DFT results

r2SCAN gives a Ga atom (with a share of the trapped electrons; neighbours O at 1.85, 1.85 and 1.86 Å; nearest metal In at 2.67 Å; 1.6 Å from the defect) at an O vacancy (charge 0; the missing O was bonded to 2 In, 1 Ga and 1 Zn; nearest metals In at 1.4 Å, Ga at 1.6 Å, In at 2.5 Å, Zn at 2.6 Å and Ga at 3.7 Å) in amorphous In-Ga-Zn oxide (In:Ga:Zn = 1:3:2) (remark: a learned potential made the glass) a gain of s electrons in the atom's sphere (relative to the same atom without the defect) of 0.05.

HISS gives W on Hf's site in monoclinic HfO2 (P21/c) (net spin 2 μB at charge -2 and 1 μB at charge -3, in a metastable form at charge -3) (remark: one charge is never the lowest (negative U); the same atoms are lower as another defect; from an extrapolated curve; such barriers missed their lab check, and real ones can be far lower) a Marcus capture barrier (electron capture at charge -2) of 0.26 eV.

HSE06 on r2SCAN geometries predicts that a Ga atom (bonded to 5 O; 3.33 Å from the defect) at an O vacancy holding one H (charge -1; as H on metal; the missing O was bonded to 2 In and 2 Ga; nearest metals Ga at 2.1 Å, In at 2.4 Å, Ga at 2.4 Å, In at 2.8 Å and In at 3.2 Å) in a-InGaZnO4 cooled at a rate of 270 × 10¹² K/s (remark: such values missed their lab check; a learned potential made the glass; it may ionize in a larger cell; metals trap two of the electrons, and in HSE06 such forms are almost never as stable as charge +1; includes a lasting rearrangement of the glass) has a quadrupole coupling C_Q of ⁷¹Ga of 16.1 MHz.

PBEsol gives layered hexagonal (held flat) Ga0.75Sc0.25N with compensating vacancies on 2.08% of the cation sites and compensating vacancies on 2.08% of the N sites (fully relaxed Ga35Sc12N47 supercell, one special quasi-random structure) a lattice constant a of 3.419 Å and a lattice constant c of 4.577 Å.